the sodium lithium zinc chloride Na3Li4Zn3Cl13 [P6_3] was studied in PBEsol (remark: without LO-TO splitting), where its maximum zone-center phonon frequency (no LO-TO splitting) equals 424 1/cm. Rb2Li2ZrTe4 [P42/mcm] was studied in r2SCAN (remark: without LO-TO splitting), where its maximum zone-center phonon frequency (no LO-TO splitting) equals 362 1/cm. Within r2SCAN, xenotime-type ScPO4 (remark: without LO-TO splitting) is found to have a maximum zone-center phonon frequency (no LO-TO splitting) of 1081 1/cm. Within r2SCAN+rVV10, the lithium radium bromide LiRaBr3 [Pm-3m] (remark: without LO-TO splitting) is found to have a maximum zone-center phonon frequency (no LO-TO splitting) of 276 1/cm.